PtAl₂ [Fm-3m, No. 225], CaF2 structure, [100] tensile test at a constant negative hydrostatic pressure of magnitude 2 GPa, other stresses relaxed, stress and strain zeroed at that pressure
functional: r2SCAN
remark: past the first instability in r2SCAN
strain enthalpy at 55% tensile strain: 1065.1 meV per atom
strain enthalpy at 57.5% tensile strain: 1141.9 meV per atom
strain enthalpy at 60% tensile strain: 1217.5 meV per atom